crystal	symmetry	case	theory	remark	result
CdI2-type HfSe2	-	-	optB88-vdW	-	lowest ω_opt(Γ) (< 0 if imaginary) 91.25 cm-1
Rh2Ni3	I4/mmm, #139	-	PBEsol	-	lowest ω_opt(Γ) (< 0 if imaginary) 111.3 cm-1
CSe2	P4_2/mnm, #136	under 4 GPa pressure	r2SCAN+D3(BJ)	-	lowest ω_opt(Γ) (< 0 if imaginary) 60.28 cm-1
Ba2YNbO6	Fm-3m	+0.5% uniaxial strain along [111]	PBEsol	-	lowest ω_opt(Γ) (< 0 if imaginary) -102.3 cm-1; one-third of the trace of the high-frequency dielectric tensor 4.877; n_avg (long-wavelength limit, mean over directions) 2.208; extraordinary minus ordinary refractive index 0.001
Sc3Fe2Cu6Ni	R-3m, #166	-	PET-OMat-S (machine-learned potential)	-	lowest ω_opt(Γ) (< 0 if imaginary) 79.29 cm-1
Sc4AlSiNO8	P2_1/c, #14	-	r2SCAN	-	lowest ω_opt(Γ) (< 0 if imaginary) 84.97 cm-1; one-third of the trace of the high-frequency dielectric tensor 4.001; n_avg (long-wavelength limit, mean over directions) 2.000
In2BiSe	R-3m, #166	-	PBEsol	-	lowest ω_opt(Γ) (< 0 if imaginary) 79.12 cm-1
PtCo5Ni4	P3m1, #156	-	SevenNet-0 (machine-learned potential)	-	lowest ω_opt(Γ) (< 0 if imaginary) 34.91 cm-1
SrGaTaS5	C2/c	-	MACE-MPA-0 (machine-learned potential)	-	lowest ω_opt(Γ) (< 0 if imaginary) -46.08 cm-1
MgZn3Hg2S6	P1, #1	-	PBEsol	-	lowest ω_opt(Γ) (< 0 if imaginary) 37.57 cm-1
BaSb7O9	P4/mmm, #123	-	PET-OMAD-S (machine-learned potential)	-	lowest ω_opt(Γ) (< 0 if imaginary) -271.7 cm-1
NbAu4	I4/mmm	-	SevenNet-l3i5 (machine-learned potential)	-	lowest ω_opt(Γ) (< 0 if imaginary) 41.83 cm-1
W4Pd	Fmmm, #69	-	MACE-MPA-0 (machine-learned potential)	-	lowest ω_opt(Γ) (< 0 if imaginary) -43.57 cm-1
FePd6Ni	P4/mmm, #123	-	MACE-MPA-0 (machine-learned potential)	-	lowest ω_opt(Γ) (< 0 if imaginary) 96.52 cm-1
ordered AlP0.625As0.375	Pm, #6	-	PBEsol	-	lowest ω_opt(Γ) (< 0 if imaginary) 79.10 cm-1
Ba2Li2STeF2	P4mm, #99	-	PET-MAD-S 1.6 (machine-learned potential)	-	lowest ω_opt(Γ) (< 0 if imaginary) 71.08 cm-1
VCu3	P6_3/mmc, #194	-	MACE-MPA-0 (machine-learned potential)	not the ground state	lowest ω_opt(Γ) (< 0 if imaginary) 73.93 cm-1
Ca4Al4P4CN3	I4mm, #107	-	PBEsol	-	lowest ω_opt(Γ) (< 0 if imaginary) -26.96 cm-1
Sn3SeTe2	P-3m1, #164	[0001] axis strained by +1%, remaining dimensions unchanged	PET-OMAD-S (machine-learned potential)	-	lowest ω_opt(Γ) (< 0 if imaginary) 22.36 cm-1
K4TiVF10	C2/m	-	MACE-MPA-0 (machine-learned potential)	-	lowest ω_opt(Γ) (< 0 if imaginary) 52.72 cm-1
C16H8N2	P-1	at 3 GPa	PET-OMat-S+D3(BJ) (machine-learned potential)	-	lowest ω_opt(Γ) (< 0 if imaginary) 87.92 cm-1
Fe4Ga3Ge	P4/mmm	-	PBEsol	-	lowest ω_opt(Γ) (< 0 if imaginary) 85.45 cm-1
Y3Co7Ru2	R-3m	-	MACE-MPA-0 (machine-learned potential)	-	lowest ω_opt(Γ) (< 0 if imaginary) 63.37 cm-1
Pd3Al7	Im-3m	-	SevenNet-l3i5 (machine-learned potential)	-	lowest ω_opt(Γ) (< 0 if imaginary) 52.45 cm-1